Simulation summary

Formula  Space group  Functional  Remark  Average first-shell bond length around the As site [Å]
C6Cl2As2S4  P2_1/c  r²SCAN+D3(BJ)  -  1.907
GaB4As3P2  R3m  DFT-r2SCAN  doubtful: the result may have an error that comes from the set-up or the analysis  2.140